orthorhombic LaGe3 (space group Cmcm, #63) / DFT-r2SCAN / total magnetic moment per atom: 0.00 μB per atom
Co4Mn9O26 (space group C2/c) / r²SCAN+U+rVV10 / total magnetic moment per atom: 0.69 μB per atom
tetragonal Ba2NdCu3O6 (space group P4/mmm, #123) / DFT-r2SCAN (remark: 4f moments left out) / total magnetic moment per atom: 0.00 μB per atom
orthorhombic copper strontium tin selenide (space group Ama2, #40) / r²SCAN+rVV10 / total magnetic moment per atom: 0.00 μB per atom
orthorhombic RbCu2TaSe4 (space group Ama2, #40) / r²SCAN+rVV10 / total magnetic moment per atom: 0.00 μB per atom
BaCaSi (space group P-62m) / r²SCAN+rVV10 / total magnetic moment per atom: 0.00 μB per atom
Pd3As (space group I-4) / B3LYP / total magnetic moment per atom: 0.00 μB per atom
monoclinic SrHgCd2GeS6 (space group Cc, #9) / DFT-HSE06 / total magnetic moment per atom: 0.00 μB per atom
orthorhombic CsY4Ge5 (space group Cmcm, #63) / DFT-r2SCAN / total magnetic moment per atom: 0.00 μB per atom
orthorhombic SrCa3N2F2 (space group Pmmn, #59) / DFT-HSE06 / total magnetic moment per atom: 0.00 μB per atom
CsRaBiTeO6 (space group P4/nmm) / DFT-r2SCAN / total magnetic moment per atom: 0.00 μB per atom
hexagonal LaGa2 (space group P6/mmm, #191) / revTPSS / total magnetic moment per atom: 0.00 μB per atom
hexagonal TbYB4 (space group P6/mmm, #191) / r²SCAN+rVV10 (remark: 4f moments left out) / total magnetic moment per atom: 0.00 μB per atom
monoclinic CaRhTe3 (space group P2_1/c, #14) / DFT-r2SCAN / total magnetic moment per atom: 0.00 μB per atom
cubic CaNiGe3 (space group Pm-3n, #223) / DFT-r2SCAN / total magnetic moment per atom: 0.00 μB per atom
orthorhombic Ag2MnSiSe4 (space group Pmn2_1, #31) / r²SCAN+rVV10 / total magnetic moment per atom: 0.00 μB per atom